Calculated properties

Calculations on an atomically thin sheet of PbO (+0.5% equibiaxial in-plane strain) with HSE06@PBE yield an electron affinity (EA) of 1.83 eV.